First-principles data

1. melt-quenched amorphous InGaZnO₄ (quench rate 270 K/ps), O atom (bonded to 3 In and 1 Ga; 3.09 Å from the defect) at interstitial H (charge -1; as a hydroxyl; nearest metals In at 2.5 Å, In at 2.5 Å, In at 2.8 Å, Zn at 2.8 Å and In at 3.0 Å): HSE06 on r2SCAN geometries (remark: such values missed their lab check; a learned potential made the glass; metals trap two of the electrons, and in HSE06 such forms are almost never as stable as charge +1) C_Q(¹⁷O) -3.21 MHz
2. amorphous SiO2 with 4.1 OH per nm², reaction O-H* + Ru(dmbd)(CO)3 → O-Ru(CO)3(dmbd·H)* (Ru(dmbd)(CO)3 = tricarbonyl(2,3-dimethylbutadiene)ruthenium) at a full inhibitor layer of bis(dimethylamino)dimethylsilane (bound by SiMe2(NMe2)2 + H* → SiC4H12N* + C2H7N; 2.1 per nm²), 1.45 nm² cell, gas at 10 Pa: transition-state theory on ωB97M-V//r2SCAN+rVV10 (remark: not checked against measurements; one patch of a glass that a learned potential made; the product can fall back, so it assumes a further step that takes 1 s; the slab has a lower form; with estimated vibrations) log10 of the net rate per site in s⁻¹ at 150 °C, ignoring competing reactions -27.2, log10 of the net rate per site in s⁻¹ at 250 °C, ignoring competing reactions -22.7, log10 of the net rate per site in s⁻¹ at 350 °C, ignoring competing reactions -20.1
3. SiH3(NMe2) adsorbed on diamond(100)-(2×1), with one H on each dimer atom, coverage 0.99 per nm², intact: rev-vdW-DF2//r2SCAN+rVV10 (remark: not checked against measurements) energy of adsorption, negative when adsorption is favorable -0.36 eV
4. amorphous Al2O3 with 7.2 OH per nm², reaction O-[C3H7Cl2Si]* + MoCl5 → O-MoCl4* + [C3H7Cl2Si]Cl at a full inhibitor layer of trichloro(propyl)silane (bound by Si(nPr)Cl3 + H* → SiC3H7Cl2* + HCl; 2.7 per nm²), less one molecule per cell,, 1.11 nm² cell, gas at 10 Pa: transition-state theory on rev-vdW-DF2//r2SCAN+rVV10 (remark: not checked against measurements; an unconfirmed saddle; one patch of a glass that a learned potential made; the slab has a lower form; with estimated vibrations) log10 k_fwd (k_fwd in s⁻¹, adsorbed reactant) at 400 °C 1.4
5. one nitrogen atom introduced into the amorphous TiSi structure, in one cell, at the highest saddle of the easiest endless path, with nearby atoms Si 1.77, Ti 2.00, Ti 2.04, Ti 2.16, Ti 2.34 Å away, without zero-point energy: RPBE on rescaled r2SCAN geometries (remark: not checked against measurements; for H in metallic glasses such barriers are mostly above the measured ones; a learned potential made the glass) activation energy for permeation per atom relative to N₂ gas 0.51 eV, activation energy for diffusion 2.17 eV
6. Zr-Rh compound Zr₂Rh (I4/mcm), r2SCAN-optimized geometry: HSE (remark: the lattice has imaginary phonons at 295 K in one or more functionals) (ρ₀λ)_a, constant mean free path 10.6 ×10⁻¹⁶ Ω m², resistivity–mean free path product for transport along c, constant-λ approximation 13.3 ×10⁻¹⁶ Ω m², resistivity × mean free path (constant MFP, based on direction-averaged conductivity) 11.3 ×10⁻¹⁶ Ω m²
7. reaction SiH2Cl2* → SiH2Cl* + Cl* on Si-terminated C54-TiSi2(111) precovered with 10.3 Cl per nm², slab cell with a surface area of 1.36 nm²: optB88-vdW//rev-vdW-DF2 (remark: the same calculation in rev-vdW-DF2 missed its lab check on clean surfaces' barriers; the layer has a lower arrangement that the search missed; the surface itself rearranges; counts from the reactant's rearranged layer; may include a further rebuilding of the surface; only an estimate, as no saddle converged) transition-state level on the energy profile, with the gas-phase reactant as zero 2.98 eV
8. bilayer of WSSe (S-W-Se from the bottom) on MoSSe (Se-Mo-S from the bottom) in AbA CbC stacking, stacking listed bottom to top, anions in uppercase, layers strained to a common in-plane lattice constant: HSE06-D3(BJ) on r2SCAN+rVV10 geometries (remark: not checked against measurements) change in electrostatic potential from the bottom vacuum to the top vacuum -8.4 mV
9. TaNiP₂ (tantalum nickel phosphide) (Pnma), crystal structure from r2SCAN, cell edges b, a, c in order of increasing length: LAK + Boltzmann transport with a constant relaxation time (remark: the same calculation in r2SCAN missed its lab check on Hall coefficients for a constant mean free path) low-field ordinary Hall constant at 295 K for a field applied along the a direction (positive if hole-like) 10.4 ×10⁻¹⁰ m³/C, ordinary Hall effect (OHE) coefficient in a weak b-axis magnetic field at 295 K (negative for electrons) 3.18 ×10⁻¹⁰ m³/C, low-field ordinary Hall coefficient RH at 295 K for B ∥ c 0.475 ×10⁻¹⁰ m³/C, ordinary Hall effect (OHE) coefficient averaged over orientations at 295 K (weak field, negative for electrons) 4.69 ×10⁻¹⁰ m³/C
10. gas-phase EI fragmentation SbCl₂I + e⁻ → [SbClI]⁺ + Cl + 2e⁻: ωB97M-V//ωB97X-D3(BJ) (remark: not checked against measurements) Eth (thermochemical, 0 K) 11.35 eV
11. initially bare AlN(10-10), after adsorbing 9.7 HCl per nm², removal of one surface atom as NH3(g), 0.93 nm² cell: r2SCAN+rVV10 (remark: not checked against measurements; a rebuilt layer, which a real surface needn't reach; an upper bound) E_removal (easiest site found, any ligands from the surface) 2.62 eV
12. SiClF₃* → SiF₃* + Cl* on the Si-terminated CoSi₂(111) surface: rev-vdW-DF2 (remark: this method missed its lab check) Ea from the adsorbed reactant 0.96 eV, transition-state level on the energy profile, with the gas-phase reactant as zero 0.70 eV